crystal & symmetry & system & theory & remark & result \\
\hline
Ta(NH)F3 adsorbed on N-terminated ε-TaN(10-11) & - & - & RPBE//rev-vdW-DF2 & the same calculation in rev-vdW-DF2 missed its lab check & reaction energy to form it from solid tantalum and gaseous HF, NH$_{3}$ and H$_{2}$ -6.20 eV \\
gas-phase reaction YCp2(OtBu) → YCp2 + OtBu & - & - & a collision-limit estimate on ωB97M(2)//PBE0-D3(BJ) & not checked against measurements & log10 of an upper bound on the high-pressure rate constant in s⁻¹ at 200 °C -34.9; log10 of an upper bound on the high-pressure rate constant in s⁻¹ at 300 °C -25.4; log10 of an upper bound on the high-pressure rate constant in s⁻¹ at 400 °C -18.7 \\
4H-SiC & - & arsenic replacing silicon next to nitrogen replacing carbon, 4H, charge state +1, S = 1/2, hexagonal C and quasi-cubic Si sites, approximately Cs symmetry & HSE06 & - & integrated spin density summed over all As sites 0.39 electrons; integrated spin density summed over all C sites 0.23 electrons; integrated spin density summed over all N sites 0.24 electrons; integrated spin density summed over all Si sites 0.14 electrons \\
[PtCl2(H2O)2] in water & - & square-planar geometry, singlet state & B3LYP-D4/C-PCM with no outer waters & - & length of the O–H bond to the most positive H atom 0.975 Å; ZPE correction 139.2 kJ mol⁻¹; coordination number of platinum 4 \\
the 180° domain wall on (110) in tetragonal PbTiO3 & - & - & r2SCAN+rVV10 & not checked against measurements & calculated energy gap (of a single domain, on the supercell's k-mesh) 2.04 eV; calculated energy gap (with the walls, on the supercell's k-mesh) 2.05 eV; VBM energy measured from the VBM of a single domain -0.04 eV; CBM shift with respect to the single domain -0.02 eV \\
gaseous ZnMeCl & - & name: chloro(methyl)zinc & ωB97X-D3(BJ) & - & distance between Zn and C 1.926 Å; distance between Zn and Cl 2.107 Å; angle subtended at Zn by C and Cl 180 deg \\
Ca-substituted Pbca ZrO$_{2}$ (antipolar orthorhombic), Ca/(all cations) = 3.12%, compensating O vacancy site fraction = 1.56% & - & epitaxial constraint: polar phase (111), biaxial strain +1%, orientation of lowest energy for this phase, 1 SQS, Zr$_{31}$CaO$_{63}$ & r2SCAN+rVV10 & not checked against measurements & min(a$_{pc}$, b$_{pc}$, c$_{pc}$) 5.071 Å; intermediate pseudocubic lattice parameter 5.122 Å; long-axis lattice parameter of the pseudocubic cell 5.293 Å \\
Si dangling bond (backed by three N) with added Cl near the interface of SiO2 on Si3N4 & - & 6.8 Å from interface 1 on the amorphous Si$_{3}$N$_{4}$ side & HISS & one site in one model; the site was built around H, so may be tight; a lower structure may be missing; the passivant doesn't stay bonded at the defect; the defect moves or rebonds away from this site; not checked against measurements & E$_{bind}$ of Cl (isolated-atom reference, positive = stable against loss of the atom), E$_{F}$ at the amorphous Si$_{3}$N$_{4}$ VBM 1.52 eV \\
wurtzite GaN & P63mc & Ag on Ga's site, in its lowest form at each charge & HSE06 & a doubtful electronic state; it may have changed its form; not checked against measurements & (-1/-2) charge transition level above the VBM at -2% biaxial strain in the (001) plane 1.958 eV; Fermi level above E$_{V}$ at which the stable charge state changes between -1 and -2, for the lowest-energy defect orientation at -1% strain under uniaxial stress along [100] 1.860 eV \\
amorphous Al$_{2}$O$_{3}$ network & - & reaction Al-O + NH3 → Al-NH2 + H-O of one molecule with one Al-O bond, attack at the Al of one AlO4 unit, 1.77 Å bond taken as typical, leaving O shared by 3 Al at 115° and 118° to this bond & PBE0-D3(BJ) on r2SCAN+rVV10 geometries & barely checked against measurements; a learned potential made the glass; other bonds change too; probably about 0.2 eV too low, to judge by coupled cluster on molecules; the search is unsure in glasses with a metal; includes the molecule's move from another atom, where it may react more easily; the attacked bond doesn't fully break; a higher saddle may lie on the way & energy barrier relative to the most stable pre-reaction complex at the bond 1.33 eV \\
amorphous form of InGaZnO$_{4}$ & - & O atom (of a hydroxyl; neighbours Ga at 1.96 Å (which has 4 O), Zn at 2.03 Å (4 O), In at 2.48 Å (5 O); H at 0.983 Å; 0.98 Å from the defect) at interstitial H (charge -1; as a hydroxyl; nearest metals Zn at 2.3 Å, Ga at 2.4 Å, Zn at 2.6 Å, Ga at 2.7 Å and Zn at 2.7 Å) & HSE06 on r2SCAN geometries & such values missed their lab check; a learned potential made the glass; the structure isn't a minimum in HSE06; it may ionize in a larger cell; metals trap two of the electrons, and in HSE06 such forms are almost never as stable as charge +1; includes a lasting rearrangement of the glass & ¹⁷O quadrupole coupling constant (C_Q) -5.14 MHz; EFG tensor asymmetry 0.33 \\
bare Si(100) p(2x2) slab with tilted dimers & - & one impact of a neutral 5 eV Cl atom, incident along the normal, on a line that passes 1.79 Å from Si at the top and 0.84 Å from Si 1.4 Å below the top, slab at 0 K & r2SCAN molecular dynamics & not checked against measurements; one trajectory, not a mean & relaxed depth of the Cl that stays (below the host's highest atom, negative above it) -1.6 Å; number of the slab's bonds left broken (between the atoms that remain, after relaxing) 0.00 \\
P42/nmc tetragonal HfO$_{2}$, Y on 6.25% of cation sites, compensating O vacancies on 1.56% of O sites & - & epitaxial constraint: polar phase (111), biaxial strain +3%, orientation of lowest energy for this phase, 1 SQS, Hf$_{30}$Y$_{2}$O$_{63}$ & PBEsol & not checked against measurements; the tetragonal cell is distorted, and is tetragonal only on average & min(a$_{pc}$, b$_{pc}$, c$_{pc}$) 5.114 Å; intermediate pseudocubic lattice parameter 5.117 Å; long-axis lattice parameter of the pseudocubic cell 5.222 Å \\
cubic GaP & - & nitrogen replacing phosphorus next to an interstitial hydrogen atom, lowest-energy configuration for each charge state & DD-r2SCAN & not checked against measurements & acceptor ionization energy (-1/0) 1.83 eV; pressure derivative of the (0/-1) level position above the valence-band maximum -75 meV/GPa; rate of change with pressure of E$_{C}$ − E$_{T}$ for the (0/-1) level 57 meV/GPa \\
gas-phase reaction CHCCHCHCHO → CHCCHCHCO + H & - & - & a collision-limit estimate on ωB97M(2)//PBE0-D3(BJ) with Lindemann falloff & not checked against measurements & decadic logarithm of the maximum rate coefficient in s⁻¹ at 300 °C in 100 Pa of N$_{2}$ -14.6 \\
c-BN & - & antimony replacing boron, uncharged & HSE06 (partly with r2SCAN force constants) + T-matrix and Boltzmann transport & the same calculation in r2SCAN missed its lab check; rough, as it's largely extrapolated to long waves; from a small supercell, whose images affect the defect strongly & lattice thermal conductivity κ$_{L}$ (300 K, 1e21 defects/cm³) 60.6 W m-1 K-1 \\